With PBEsol+DMFT, we obtain for PrVOSe₂ (C2/m) (ε_biax = -1.5% in the (001) plane, all other strains zero) (remark: 4f levels left out) a calculated electronic band gap of 0.00 eV. With LAK, we obtain for LiAlSiGeO₆ (P2) a calculated electronic band gap of 4.83 eV.